Within MACE-MPA-0 (machine-learned potential), Sr2K2NiO2S2 (I4/mmm) (constrained to the Sr2K2NiO2Se2 lattice) is found to have a lowest optical phonon at the zone centre (negative if imaginary) of -130.2 cm⁻¹.
Zn2InNO2 (Cmc2_1) was studied in HSE06 hybrid DFT, where its calculated smallest direct gap equals 1.692 eV.